Ti2GeO2 in Pmmn
functional: DFT (r2SCAN)
crystal density: 5.70 g/cm³
signed distance to the hull of all other phases (positive above): 74 meV atom⁻¹
E_coh per atom: 6.01 eV per atom
D(E_F): 0.33 per eV per atom